- YZr11N16 (Pm), (101) surface: r2SCAN surface energy 1.64 J/m²
- LiGaO2 (lithium gallate) (Pna21): r2SCAN bulk modulus 95 GPa
- Pb3Te4 (R-3m): r²SCAN+rVV10 density 7.92 g/cm³, energy above competing phases 132 meV/atom, cohesive energy 3.05 eV/atom, states at Fermi level 0.59 per eV per atom
- KNaSr3Ir8Si8 (I4mm): r²SCAN+rVV10 elongation of the equilibrium shape 1, flatness of the equilibrium shape 5.89, share of the equilibrium shape on its main form of face 76 %, mean surface energy of the equilibrium shape 0.57 J/m², formation energy of a 5 nm particle -0.635 eV per atom, sphericity of the equilibrium shape 0.57
- Cs6OTe (P21/m): r²SCAN+rVV10 (remark: the magnetic order is undecided) largest atomic moment 0.02 μB, magnetisation 0.02 T, size of the spin polarisation at Fermi level 52 %
- Ba2TbGaSe5 (Cmc21): HSE06 (remark: 4f moments left out) magnetic moment 0.00 μB per atom
- TiV2Mn2Co (P-3m1): r2SCAN magnetic moment 0.22 μB per atom
- Al47PbSi16 (I4/mmm): PBEsol shear modulus 23 GPa, Young's modulus 63 GPa
- BiAl2S4(100) surface (P4/nnc): r2SCAN surface energy 0.28 J/m²
- TiW2B4 (P42/mmc), (113) surface: r2SCAN surface energy 2.77 J/m²
- HgCd2Se3 (Cc): r²SCAN+rVV10 bulk modulus 54 GPa
- TiVC2 (P4/nmm): r2SCAN volume 9.5 Å³ per atom
- BaZn(CN2)2 (I-42d): HSE06 computed least direct gap 5.08 eV, computed band gap with spin-orbit coupling 5.05 eV
- RbAgTe (P4/nmm): HSE06+D3 computed band gap 1.73 eV
- Ba2PbZrO6(02-21) surface (R-3): r2SCAN surface energy 1.16 J/m²
- Al18AsN17 (Fmm2): r²SCAN, with the LDA for the positron positron lifetime in the perfect crystal 154 ps
- Na6Ba2SrTe6 (Pnma): r²SCAN+rVV10 density 4.06 g/cm³, energy above competing phases 144 meV/atom, cohesive energy 3.24 eV/atom
- Y4GeS4 (C2/m): r2SCAN formation energy -2.10 eV per atom
- ErCo3Si2 (Imma), compare: mixture: LDA against the same mixture relaxed again energy in LDA above the mixture of its competing phases -63 meV per atom
- CsTa8Si8N20 (P-6m2): r2SCAN volume 12.8 Å³ per atom
- TlNiO3 (thallium nickelate) (Pnma): r2SCAN largest atomic moment 0.97 μB, magnetisation 0.22 T, size of the spin polarisation at Fermi level 100 %, lead of parallel spins over the best other order 15 meV per magnetic atom
- RbMo2O4F5(010) surface (Imm2): DD-RSH-CAM, as a correction to r²SCAN+rVV10 ionisation energy by DD-RSH-CAM 11.87 eV, electron affinity by DD-RSH-CAM 4.81 eV
- Si5O2N2 (P21), (10-1) surface: r2SCAN surface energy 1.36 J/m²
- Na3GaO(O2)2 (P-1): HSE06 computed band gap 4.43 eV